| crystal | case | method | remark | As 3d core-electron binding energy shift ΔCEBE referenced to defect-free bulk (initial-state model, mean of 3 atoms at a distance of 3.1 Å from the defect centre) [eV] | As 3d core-electron binding energy shift ΔCEBE referenced to defect-free bulk (initial-state model, mean of 2 atoms at a distance of 3.9 Å from the defect centre) [eV] | As 3d BE(defective) − BE(pristine), initial state only, 2-atom mean for the lower-valued of 2 kinds of site at 4.1 Å from the defect centre [eV] | initial-state As 3d core-level binding energy shift relative to the pristine crystal, averaged over 2 atoms at 4.1 Å from the defect center (higher value of 2 inequivalent site types at that distance) [eV] | initial-state As 3d core-level binding energy shift relative to the pristine crystal for an atom 5.0 Å from the defect center [eV] |
|---|---|---|---|---|---|---|---|---|
| zincblende GaAs | V_As-Si_Ga, charge 0 | r2SCAN | such values missed their lab check; one k-point can split like atoms by about 0.3 eV | 0.06 | 0.04 | -0.09 | 0.20 | 0.19 |